SnCoCuS4 (space group Imma, orthorhombic) by PET-OMat-S (machine-learned potential) → volume 18 Å^3/atom
ReMo3S6Te2 (space group Cm, monoclinic), at 4 GPa by rev-vdW-DF2 → volume 18 Å^3/atom
Al3Pt2 (space group P-3m1, trigonal), -1% axial strain in the [11-20] direction by r²SCAN → volume 16 Å^3/atom
Cd3GeS3Te (space group Amm2, orthorhombic), (001) in-plane biaxial strain of -1.5% by r²SCAN → volume 26 Å^3/atom
Fe2CaB2 (space group I4/mmm, tetragonal), at 2 GPa by r²SCAN → volume 13 Å^3/atom
SnZrMg2N4 (space group P2/m, monoclinic) by SevenNet-0 (machine-learned potential) → volume 12 Å^3/atom
In2AlAsSb2 (space group F222), +1% uniaxial strain along [001] by GGA-PBEsol → volume 24 Å^3/atom
In2TiF6 (space group P-3m1), +1.6% uniaxial strain along [1-100] by r²SCAN → volume 16 Å^3/atom
IrCr2SbO8 (space group Cmmm), -0.75% uniaxial strain along [001] by GGA-PBEsol → volume 10 Å^3/atom
ZrCu2Cs2Te4 (space group P2, monoclinic), C222 chemical order, 50% hetero-pairs by GGA-PBEsol (remark: doubtful: it relaxed to a cell whose proportions differ from the given one's by over 8%) → volume 33 Å^3/atom
In3Al3P4As2 (space group P3m1), +3% biaxial strain in the (0001) plane by GGA-PBEsol → volume 25 Å^3/atom
NdRu2AsP (space group I4mm) by r²SCAN → volume 18 Å^3/atom